SrRh$_{2}$P$_{2}$ [I4/mmm, No. 139]; PBEsol; volume: 18 Å³ per atom
TiCrMo [Imma, No. 74]; PBEsol+DMFT; calculated band gap: 0.0 eV